Computed values

Formula & Symmetry & System & Method & Remark & Result \\
\hline
SnSi3S6 & R3 & - & rev-vdW-DF2 & doubtful: the cell and its end members may not have kept one structure & ΔH$_{mix}$ relative to Si$_2$S$_3$ (R$\bar{3}$) and Sn$_2$S$_3$ (R$\bar{3}$) -67.67 meV per atom \\
triclinic AgInMnTe$_3$ & P1 & substitutional I impurity at the Te site ($\mathrm{I_{Te}}$) (next to 1 Ag, 1 In and 2 Mn), 1-in-18 replacement & DFT (PBEsol) & doubtful: the moment doesn't fit the electron count, so bands are partly filled on this k-mesh & cell spin magnetic moment 0.703 Bohr magnetons; largest local spin magnetic moment μ$_{spin}$ 4.167 Bohr magnetons \\
rhombohedral Pt$_3$Se$_4$ & R$\bar{3}$m & neutral vacancy on the Pt sublattice ($\mathrm{V_{Pt}}$) (next to 6 Se), 28-atom simulation cell & hybrid DFT (HSE06) & - & N(E) within ~0.4 eV of E$_F$ 0.330 states/eV per atom \\
layered LiNbO$_2$ & - & substitutional Na impurity at the Li site ($\mathrm{Na_{Li}}$), 1-in-8 replacement & DFT-LDA & - & computed largest gap near E$_F$ 1.621 eV; computed occupied-unoccupied gap 1.621 eV \\